Computed values

- AlSc₃N₄ (space group Pmmm), neutral aluminum vacancy, biaxial ε_∥ = +0.75% in (100) ({110} in cubic indices), 32 atoms/cell: PBEsol (remark: doubtful) net spin moment of the cell 0.471 μB, largest spin moment on one atom 0.041 μB
- In₂PSb (space group R3m), silicon dopant on a phosphorus site, dopant: Si, 25%: LDA density of states within about 0.4 eV of the Fermi level 0.188 states/eV per atom
- (001)-oriented RuSbS surface (space group P2₁/c), t_film = 11.5 Å: HSE06 work function 4.95 eV
- Rb (space group Im-3m): PBE density of states within about 0.4 eV of the Fermi level 0.890 states/eV per atom
- (111)-oriented fluorite calcium fluoride surface, t_film = 12.7 Å: LDA (remark: doubtful: it includes the strain energy of another functional's geometry) surface energy 0.63 J/m² [measured: surface energy 0.45 J/m² (fluorite, single crystal, (111) face, cleavage)]
- WTaS₂Se₂ (space group P3m1), bismuth dopant on a tantalum site (next to 3 S and 3 Se), sublattice concentration 1/6: PBE+D3(BJ) density of states within about 0.4 eV of the Fermi level 0.313 states/eV per atom
- Ti4Ge2Ni5Si (space group C2): r²SCAN theoretical band gap 0.00 eV
- (001)-oriented anatase-type zirconia surface, t_film = 10.8 Å: PBE ionization potential 5.93 eV
- GaInAs₂ (space group P3m1), neutral indium vacancy (site 1 of 3), 48-atom supercell, referenced to the pure elements: r²SCAN (remark: doubtful) formation energy 3.17 eV
- (001)-oriented Ta₃Ge₄Si₂ surface (space group C222), t_film = 13.3 Å: PBEsol surface energy 2.00 J/m²
- rock-salt zirconium carbide, neutral carbon vacancy, supercell size: 32 atoms: PBE mean outward shift of the defect site's first shell of neighbours 0.082 Å, largest shift of a host atom 0.082 Å
- In2Si2O7 (space group C2/m), (110) surface, 5.2 Å film: PW91 (remark: doubtful: it includes the strain energy of another functional's geometry) surface energy 0.91 J/m²
- NaLiTa2O6 (space group R3): PBEsol theoretical band gap 4.52 eV
- tantalum carbide, film with its surfaces parallel to the (001) planes, ≈9 Å thick, Ta → Zr substitution at the outermost Ta sites: SCAN density of states within about 0.2 eV of the Fermi level 0.234 states/eV per atom
- Al₂AsSb (space group R3m), neutral antimony vacancy, supercell size: 28 atoms: PBEsol (remark: doubtful: the moment doesn't fit the electron count, so bands are partly filled on this k-mesh) net spin moment of the cell 0.852 μB, largest spin moment on one atom 0.055 μB
- Ga2AlAsSb2 (space group Imm2), (100) surface, 8.6 Å film: r²SCAN mean distance to the nearest neighbour 2.549 Å, distance between the film's outermost nuclei 7.027 Å, shortest distance between two atoms 2.427 Å
- MoWSe₄ (space group Pmma), atomically thin sheet, 4 ML: r2SCAN+rVV10 electron affinity 4.11 eV
- Zn2C (space group P42/mnm): r²SCAN volume 12.5 Å³ per atom
- MoWSe₂Te₂ (space group Pm), atomically thin sheet, 2 ML: HSE06 theoretical band gap 1.59 eV
- Mo₃WS₂Se₆ (space group Cm), bismuth dopant on a molybdenum site (site 1 of 3), sublattice concentration 1/6: PET-OMat-S+D3(BJ) (machine-learned potential) substitution energy 5.05 eV
- (010)-oriented NiPdGeSi surface (space group P2₁/m), t_film = 5.1 Å: PBE (remark: doubtful: it includes the strain energy of another functional's geometry) surface energy 1.29 J/m²
- Mo₂STe₃ (space group P3m1), neutral sulfur vacancy, supercell size: 24 atoms: PBEsol (remark: doubtful) net spin moment of the cell 0.126 μB, largest spin moment on one atom 0.042 μB
- ZnCd₄MgSe₃S₃ (space group Pm): LDA density 4.968 g/cm³, mean distance to the nearest neighbour 2.454 Å, lattice constant a 7.097 Å, lattice constant b 4.082 Å, lattice constant c 10.06 Å, β of the conventional cell 90.03 °
- (112̄0)-oriented SnPbSSe surface (space group P3m1), t_film = 4.1 Å: PBEsol surface energy 0.23 J/m²